Calculated properties

| Crystal | System | Theory | Remark | Reaction energy of the ligand's uptake [eV] |
|---|---|---|---|---|
| fluorinated monoclinic ZrO2(-111), with 18.0 F per nm² | reaction Zr* + NMe3(g) → Zr(NMe3)* at a top Zr atom (originally bonded to 6 F; already out on the surface, 6.4 Å from its lattice site), in a rebuilt form of the surface, 1.33 nm² cell | r2SCAN+rVV10 | not checked against measurements; the surface has many rebuilt forms, and lower ones may exist; the surface is metastable, as it has a lower form | -1.85 |